| Compound | Symmetry | Case | Functional | Remark | Result | experimental value |
|---|---|---|---|---|---|---|
| ordered Sn0.5Ge0.5As | No. 160 | - | r²SCAN+rVV10 | - | net spin moment 0.00 μB per atom | - |
| Cr2Ti2O7 (chromium titanium oxide) | No. 2 | - | r²SCAN+U | without LO-TO splitting | ω_max(Γ) 785 cm^-1 | - |
| ZrI2 (zirconium iodide) | No. 194 | - | r²SCAN+D4 | - | E_form -1.02 eV/atom | ZrI2 (phase not stated): formation enthalpy -259.41 kJ/mol (298 K) |
| NaSc3S4 (sodium scandium sulfide) | No. 166 | wavelength: 633, thickness: 10 | PBEsol, for the best-conducting or the mean polarisation | - | ħω_p of the lowest plasmon (most conductive polarisation or polarisation average) 1.76 eV | - |
| Zr2Se3S3 | Pm | - | HSE06 with spin-orbit coupling where it matters, at 300 K | - | hole density-of-states effective mass (HSE06) 0.91 mₑ | - |
| 3R-MoS2 | - | - | Meep, on r²SCAN with the gap of HSE06 | - | wire-grid polarizer extinction ratio at 365 nm 55.1 dB; transmittance of the wire-grid polariser at a wavelength of 365 nm 58 % | - |
| Fe2WO6 (iron tungsten oxide) | No. 136 | - | r²SCAN+U | - | net spin moment 0.00 μB per atom | - |
| Ba2AuAs (barium gold arsenide) | No. 166 | - | Boltzmann equation in r²SCAN+rVV10 | - | fractional contribution of intermode tunnelling to κph at room temperature from the phonon Boltzmann equation in r2SCAN 5.43 %; ratio of κL in the most conductive direction to that in the least conductive at room temperature (Boltzmann transport, r²SCAN) 1.15; lattice contribution to the thermal conductivity along the least conducting axis at room temperature, calculated by solving the BTE with the r²SCAN functional 1.27 W/(m·K); mean phonon Γ/ω at room temperature (r2SCAN BTE) 2.76 %; average κ_lat (r2SCAN+vdW, 300 K) 1.4 W/(m·K) | - |
| YBiZrO5 | R3m | (10-17) surface | r²SCAN+rVV10 | - | E_surf 1.00 J m⁻² | - |
| Ca2HfTaO6 | P21/c | - | r2SCAN | - | bulk modulus 176 GPa | - |
| MoO(SO4) | No. 85 | - | r²SCAN+U | - | average volume per atom 11.5 Å³/atom | - |
| LaHS | No. 194 | - | HSE06 | - | calculated band-gap energy 3.15 eV | - |
| SiO2 | No. 230 | - | PBEsol, of the electrons alone, at long wavelengths | - | refractive index 1.514; Δn 0.000 | SiO2 (quartz): refractive index 1.544 (at 589 nm, uniaxial crystal); SiO2 (quartz, P3121): size of the birefringence 0.009 (approximate value) |
| BeAlSiO3N | No. 11 | temperature: 300, grain: 20 | Boltzmann equation in PET-MAD, on a structure that the potential relaxed and DFT didn't | - | direction-averaged κL for 20 nm grains at room temperature from the phonon BTE with an MLIP 17.22 W/(m·K) | - |
| rocksalt LiCl | - | - | r2SCAN | - | shear modulus 24 GPa; E 58 GPa | shear modulus 19.3 GPa, Young's modulus 47.97 GPa (NaCl structure, polycrystal, 298 K, Voigt-Reuss-Hill average of single-crystal constants, from single-crystal elastic constants) |
| Fe-Pd compound Fe3Pd | No. 223 | - | r2SCAN | - | density ρ 8.71 g/cm^3; cohesive energy Ec 4.53 eV/atom; DOS at EF 0.59 per eV per atom | - |